Simulation summary

crystal; symmetry; functional; result
Ni3Pa; P63/mmc, hexagonal; the bands' velocities (r2SCAN, with PBEsol's spin-orbit correction); unscreened plasma frequency (r2SCAN, spin-orbit corrected where applicable) 3.41 eV
ScRhGe; Pnma; r2SCAN meta-GGA; heat of formation -1.05 eV atom⁻¹